DFT results

According to DFT (LDA), La2SbTe3 in #129 has a calculated band gap of 0.00 eV. According to DFT (LDA), Cu2MoCl6 in #148 has a calculated band gap of 0.00 eV. According to r2SCAN+SOC, ScHf5C6 (010) in #12 (4.9 Å thick layer) has a calculated band gap of 0.00 eV. According to DFT-PBEsol, V5Al3 in I4/mmm has a calculated band gap of 0.00 eV.